Simulation summary

Crystal, Symmetry, System, Theory, Remark, Result
lead dichloride (PbCl2), -, "(001)-oriented slab, thickness t ≈ 9 Å", HSE06@PBE, -, electron affinity (EA) 3.08 eV
InPd, C2/m, -, HSE06 hybrid DFT, -, electronic DOS in a window of about ±0.2 eV centered on the Fermi energy 0.302 states/eV per atom
Al2In4P3Sb3, R3, -, PET-OMAD-S (machine-learned potential), -, "elastic modulus C44 18.88 GPa; highest zone-center phonon frequency of the computed cell 348.4 cm⁻¹; Poisson's ratio νH in the Hill approximation 0.323; theoretical Vickers hardness (Hv, empirical model) 3.274 GPa; polycrystalline P-wave velocity 4.130 km/s; transverse wave speed cT in a polycrystalline solid 2.114 km/s"
(100) GaPd2Mn surface, I4/mmm, film thickness 7.9 Å, HSE06 hybrid DFT, -, total magnetic moment per atom 1.23 μB/atom
La2Y2AlGa3, P-4m2, -, PET-OMAD-S (machine-learned potential), -, Hill-averaged shear modulus GH 22.88 GPa; Young's modulus (Voigt–Reuss–Hill average) 61.04 GPa; highest zone-center phonon frequency of the computed cell 228.3 cm⁻¹; excess enthalpy over a mechanical mixture of Fm-3m LaYAl2 and Fm-3m LaYGa2 3.196 meV atom⁻¹; Poisson's ratio νH in the Hill approximation 0.334; polycrystalline P-wave velocity 3.902 km/s
(100) MnMgGe surface, P4/nmm, film thickness 7.7 Å, r2SCAN+rVV10, -, total magnetic moment per atom 1.10 μB/atom
1T-SiTe2, P-3m1, "Nb substituting for Si, 1 in 18", r2SCAN meta-GGA, doubtful, electronic DOS in a window of about ±0.4 eV centered on the Fermi energy 0.363 states/eV per atom
(110) Fe2MnB surface, I-4, film thickness 11.8 Å, HSE06 hybrid DFT, -, work function φ 3.86 eV
SrHOCl, P63mc, "(11-20) surface, 8.2 Å film", HSE06 hybrid DFT, -, electron affinity (EA) 1.31 eV
CuKTe, P63/mmc, -, HSE03, -, calculated max. energy gap near EF 1.492 eV; calculated gap between the highest occupied and lowest unoccupied levels 1.492 eV
Sn7Ge2Si5, R3m, "Al replacing Ge (next to 1 Si and 3 Sn), 1-in-6 replacement", r2SCAN+SOC, doubtful: it includes the strain energy of another functional's geometry, substitution energy E_sub 0.32 eV
TiAg4SiTe6, Cm, -, r2SCAN meta-GGA, -, formation enthalpy -0.23 eV atom⁻¹